Within r²SCAN, Be on B's site next to interstitial H in cubic BAs (F-43m) (charge 0, Cs symmetry) is found to have a bond length r(H–Be) at the defect centre (64-site cell, one-point Brillouin-zone sampling) of 1.385 Å and a net integrated spin magnetization of 0 Bohr magnetons.